First-principles data

When anti-Ruddlesden-Popper Sr4P2O is calculated with r2SCAN+rVV10, the binding energy of a hydrogen-like donor is 5.80 meV, the orbital radius of a hydrogen-like donor is 37.7 Å and the static permittivity that screens a point charge is 32.1.